Calculated properties

When RuHfZnO6 [P321] is calculated with r²SCAN, the site magnetic moment (max.) is 1.43 μ_B, the μ0M is 0.23 T, the absolute value of the spin polarization at EF is 100 % and the energetic preference for ferromagnetism over the lowest-lying alternative ordering is 12 meV per magnetic atom.